r²SCAN predicts that HfZrTa<sub>2</sub>NbC<sub>5</sub> in #44 has a longest distance from Ta to its first shell of neighbours of 2.272 Å.